Computed values

r2SCAN+D3(BJ) gives Cl$_\text{Se}$ (site 2 of 3) in Cd$_7$Se$_6$Te (I$\bar{4}$m2, #119) (1 out of 12) (remark: doubtful) a total spin magnetic moment of the cell of 0.366 μB and a largest atomic spin magnetic moment of 0.018 μB.

r2SCAN+rVV10 gives Au$_\text{Si}$ in wurtzite-derived ZnSiN$_2$ (1 out of 8) a total spin magnetic moment of the cell of 3 μB and a largest atomic spin magnetic moment of 0.658 μB.

r²SCAN gives W$_\text{Cu}$ in 3R-AlCuO$_2$ (1 out of 16) a total spin magnetic moment of the cell of 5 μB.

LDA predicts that Ga$_\text{Se}$ (site 1 of 2) in SeS$_2$ (P1, #1) (1 out of 12) (remark: doubtful: it relaxed to a cell whose proportions differ from the given one's by over 8%) has a total spin magnetic moment of the cell of 0.994 μB and a largest atomic spin magnetic moment of 0.371 μB.

HSE06 predicts that neutral V$_\text{Si}$ (site 1 of 10) in SnSi$_{10}$C (Pm, #6) (supercell of 48 atoms) (remark: doubtful) has a total spin magnetic moment of the cell of 0.000 μB and a largest atomic spin magnetic moment of 0.000 μB.

r²SCAN gives Zn$_\text{Ta}$ in double perovskite TaAlSr$_2$O$_6$ (Fm$\bar{3}$m, #225) (1 out of 4) (remark: doubtful) a total spin magnetic moment of the cell of 3 μB.

r²SCAN predicts that neutral V$_\text{Rb}$ in PdRb$_2$F$_3$Cl (Amm2, #38) (supercell of 28 atoms) has a total spin magnetic moment of the cell of 1 μB and a largest atomic spin magnetic moment of 0.176 μB.

PBEsol predicts that Ba substituting for Fr in Fr2LiAlF6 (P-3m1) (1 in 6) (remark: doubtful) has a total spin magnetic moment of the cell of 0.481 μB and a largest atomic spin magnetic moment of 0.028 μB.

PBEsol+SOC predicts that Pd substituting for Y in Y2C3N6 (P-1) (1 in 6) (remark: doubtful) has a total spin magnetic moment of the cell of 0.325 μB, a largest atomic spin magnetic moment of 0.151 μB and a highest atom-resolved orbital moment m$_L$ in absolute value of 0.026 μB.

HSE06 gives a neutral Ga vacancy in GaAl5As2Sb4 (P3m1) (48-atom cell) (remark: doubtful) a total spin magnetic moment of the cell of 0.500 μB and a largest atomic spin magnetic moment of 0.056 μB.

BEEF-vdW gives neutral V$_\text{Sr}$ (12-fold site) in Ruddlesden-Popper Mn$_2$Sr$_3$O$_7$ (supercell of 48 atoms) (remark: not the ground state) a total spin magnetic moment of the cell of 22 μB and a largest atomic spin magnetic moment of 2.490 μB.

PBEsol predicts that Cu substituting for Co in CoCr2O4 (I41/amd) (1 in 4) has a total spin magnetic moment of the cell of 14 μB and a largest atomic spin magnetic moment of 2.677 μB.

LDA gives Re$_\text{Ga}$ in hexagonal GaYO$_3$ (P6$_3$cm, #185) (1 out of 6) a total spin magnetic moment of the cell of 3.987 μB and a largest atomic spin magnetic moment of 2.839 μB.

HSE06 predicts that Mo$_\text{Si}$ in stannite HgCu$_2$SiTe$_4$ (1 out of 5) has a total spin magnetic moment of the cell of 2 μB and a largest atomic spin magnetic moment of 1.671 μB.

r²SCAN gives N$_\text{O}$ in Zn$_2$CsBO$_3$Cl$_2$ (R32, #155) (1 out of 12) a total spin magnetic moment of the cell of 1 μB and a largest atomic spin magnetic moment of 0.505 μB.

vdW-DF2 gives neutral V$_\text{Al}$ (site 1 of 2) in Hf$_3$Al$_2$Sr$_3$O$_{12}$ (R3, #146) (supercell of 40 atoms) a total spin magnetic moment of the cell of 3 μB and a largest atomic spin magnetic moment of 0.652 μB.